Computed values

With DD-PBE0, we obtain for H at an interstitial site in amorphous In-W-Zn oxide (In:W:Zn = 3:1:2 at. ratio) (remark: a learned potential made the glass; not checked against measurements) a standard deviation over sites of the energy difference ΔE (hydroxyl adjacent to two trapped electrons minus hydride) at charge -1 of 0.41 eV. Calculations on the aqueous oxidation of the Si-Ge bond of Si(OH)F2-GeH3 (a cluster model of SiGe) by H2O2 (3 further explicit waters, etchant at 1 mol/L, multistep oxidation) with LC-ωPBE-D3(BJ)/SMD//B3LYP-D4 (remark: this method missed its lab check; the change with temperature is unreliable; ωB97M-V's barriers for Ge and SiGe are far above those from measured etch rates) yield a log₁₀(k_TST/s⁻¹) per bond (80 °C, [etchant] = 1 M) of -1.5. Calculations on the Ta_{Hf} defect in ferroelectric orthorhombic hafnia (charge 0, spin 1/2, about C1 symmetry, nucleus: Hf with 7 O at 2.04 to 2.23 Å, 3.5 Å from the atom with the most spin) with DD-PBE0 on HSE06 geometries (remark: the electron may be partly the host's own) yield a net unpaired spin inside the atomic Voronoi polyhedron of 0.003 electrons. Calculations on Ge diffusion in bulk bcc Mo with PBEsol (remark: the same calculation in r2SCAN missed its lab check) yield an activation energy for migration of the Ge–vacancy pair on Mo sites of 1.40 eV. Calculations on gaseous Ru(Me-amd)2(NH2)2(CO) (Me-amd: N,N'-dimethylacetamidinate) with PW6B95-D3(BJ)//ωB97X-D3(BJ) (remark: a species has a lower, rearranged form) yield an ET − ES of 16.8 kJ/mol. With r2SCAN with a full core hole, we obtain for an O atom (neighbours Ga at 1.83 Å (which has 4 O), Ga at 1.84 Å (5 O), Zn at 2.16 Å (6 O)) in amorphous gallium-zinc oxide (2:1 Ga:Zn) (defect-free quenched configuration #1, spectral broadening 1 eV, measured ZnO peak used as the energy calibration standard) (remark: not checked against measurements; a learned potential made the glass) an O K-edge absorption cross section at the 1st of 3 peaks of 1.10 Mb, an absolute height of the 2nd of 3 peaks in the oxygen K-edge absorption spectrum of 0.86 Mb and a photoabsorption cross-section σ at the 3rd of 3 O K-edge peaks of 0.42 Mb. With PBEsol, we obtain for the band of the Ru-F stretch of F bonded to Ru and W (2 modes per cell) at the reacting site after the step WF4* → WF3* + F* (earlier: WF6 dissociates at its bond to F, then the fragment gives F to the face) on clean Ru(0001) surface (1.0 nm² supercell) (remark: not checked against measurements; the product may have lower forms) an IR band intensity per simulation cell (electric field along the surface normal) of 7.4 km/mol. Calculations on the etch step (*NH)2(*O)SiF + HF(g) → (*NH)2SiF2 + *OH (HF breaking the Si-O back bond, with a neighbouring group of the surface as the proton's relay) on amorphous Si2N2O with 1.7 NH2, 3.4 OH and 3.4 NH per nm² (at the Si that starts bonded to F at 1.59, O at 1.64, N at 1.69 and N at 1.71 Å, whose 1.64 Å bond breaks, 1.18 nm² cell) with transition-state theory on rev-vdW-DF2//r2SCAN+rVV10 (remark: r2SCAN+rVV10 missed its lab check on barriers; its edge-sharing tetrahedra may be unusually reactive; one patch of a glass that a learned potential made; one site of one small amorphous model; the surface is metastable, as it has a lower form) yield a log₁₀ of the barrier-crossing rate (s⁻¹ per free site) from the gas phase at 250 °C and 1 Torr of -2.8, a log₁₀ of the barrier-crossing rate (s⁻¹ per free site) from the gas phase at 600 °C and 1 Torr of -0.3, a log10(k/s⁻¹) for barrier crossing from the adsorbed state at 25 °C of -12.4, a log10(k/s⁻¹) for barrier crossing from the adsorbed state at 250 °C of -1.2 and a log10(k/s⁻¹) for barrier crossing from the adsorbed state at 600 °C of 4.8.